Computed values

Compound	Space group	Method	Electron effective mass [m0]
SrNb2Se6	P-31m	DFT (LDA)	0.65